DFT results

Crystal & Symmetry & Case & Method & Mean Al half-cell voltage on discharge to 0.05 V [V] & Specific capacity Q for Al at potentials ≥ 0.05 V [mAh/g] & Volume expansion on discharge to 0.05 V vs. Al metal [%] \\
\hline
Nb2V4ZnAl & No. 123 & metal: Al, role: anode & r2SCAN meta-GGA & 0.15 & 2836 & 202 \\